Calculated properties

ScOsGe in P-62m by r²SCAN => EFG Vzz (Os) 23.4 ×10²¹ V/m², asymmetry parameter of the electric field gradient at Os 0.33
Al4 Ba2 Ir1 Pd1 in Amm2 by r²SCAN => EFG Vzz (Ir) 28.4 ×10²¹ V/m², asymmetry parameter of the electric field gradient at Ir 0.15, absolute value of eQV_zz/h at the iridium nucleus 560 MHz, maximum iridium nuclear quadrupole resonance (NQR) frequency 281 MHz
Au1 In2 Yb1 in Cmcm by r²SCAN => EFG Vzz (Au) 6.68 ×10²¹ V/m², asymmetry parameter of the electric field gradient at Au 0.35, absolute value of eQV_zz/h at the gold nucleus 88.3 MHz, maximum gold nuclear quadrupole resonance (NQR) frequency 45.0 MHz
Y2Ru3IrGe4 in P-4m2 by r²SCAN => EFG Vzz (Ir) 7.11 ×10²¹ V/m², asymmetry parameter of the electric field gradient at Ir 0.00, absolute value of eQV_zz/h at the iridium nucleus 140 MHz, maximum iridium nuclear quadrupole resonance (NQR) frequency 70.2 MHz